First-principles data

Task: estimate the BEEF-vdW result for substitutional gold on the copper site (site 2 of 2) in triclinic BaCuSr (#1) (1 of 12 replaced).
Answer: theoretical ε(lowest unoccupied) − ε(highest occupied) 0.000 eV

Task: estimate the HISS+SOC result for substitutional chromium on the iron site (site 2 of 2) in β-iron disilicide (1 of 8 replaced).
Answer: theoretical ε(lowest unoccupied) − ε(highest occupied) 1.380 eV